First-principles data

## RbVBr₃ (space group P6₃/mmc, #194), uniaxially strained by -0.75% along [11̄00]
PBEsol results
magnetic moment: 0.6 μB/atom

## TiV₂NbO₈ (space group P2/m, #10), pressurized to 5 GPa
PBEsol results
magnetic moment: 0.2 μB/atom

## FeMoO₄Cl (space group P4/nmm, #129)
sX-LDA results
magnetic moment: 0.0 μB/atom

## TiFe₄Ir (space group F4̄3m, #216), uniaxially strained by +2.4% along [001]
HSE06 results
remark: doubtful
magnetic moment: 1.8 μB/atom

## Co₂Mg₃ (space group P3̄m1, #164), with the lattice vectors of Co₂In₃
r²SCAN results
magnetic moment: 0.6 μB/atom

## Fe₂Ru₉Cu (space group P4/mmm, #123)
PBEsol+SOC results
magnetic moment: 0.1 μB/atom

## LuCoF5 (space group C2/c)
HSE06 results
magnetic moment: 0.4 μB/atom

## CrCo₂Sn (space group Fm3̄m, #225)
PBEsol+SOC results
magnetic moment: 1.0 μB/atom